Computed values

crystal & system & theory & remark & result \\
\hline
a-SiO$_2$ with 4.1 OH/nm² & etch step (*O)2Si(OH)2 + HCl(g) → (*O)2SiCl(OH) + H2O(g) (HCl replacing OH), initial d(Si–O) = 1.60, 1.63, 1.64, 1.64 Å at one Si site, 1.45 nm² supercell & rev-vdW-DF2//r2SCAN+rVV10 & not checked against measurements; one patch of a glass that a learned potential made; one site of one small amorphous model; the surface is metastable, as it has a lower form & adsorption energy before reaction (negative if bound) -0.30 eV; overall reaction energy, separated reactants to separated products 0.33 eV; ΔE$_{rxn}$ (separated reactants → adsorbed products, before desorption) 0.33 eV; desorption energy of the gaseous reaction product -0.01 eV \\
Si(110) surface covered with adsorbed hydrogen & reaction Si2H6(g) + H* → Si2H5* + H2(g) (exchange with a surface group; the molecule's Si atom gives one of its own H atoms to the leaving group, and takes the surface's) at a surface Si atom, surface cell area 1.25 nm² & rev-vdW-DF2//r2SCAN+rVV10 & not checked against measurements & adsorption energy before reaction (negative if bound) -0.24 eV; reaction energy ΔE, separated reactants → separated products -0.27 eV; ΔE$_{rxn}$ from the separated reactants to the adsorbed products, prior to desorption -0.32 eV; energy cost of desorbing the gaseous product from the surface 0.05 eV \\